2H-aluminum nitride, S dopant on a N site next to a Li dopant on an Al site (S_N–Li_Al), charge +1, spin 1, about Cs symmetry, nucleus: Al with 4 N at 1.87 to 1.89 Å, 1.89 Å from the atom with the most spin, mean of 4 alike by hybrid DFT (HSE06) (remark: the isotropic part lacks core polarization) → smallest-magnitude principal value of the ²⁷Al hyperfine tensor -13.1 MHz, ²⁷Al principal hyperfine constant A_ii (middle in magnitude) -14.3 MHz, largest-magnitude principal component of A(²⁷Al) -14.5 MHz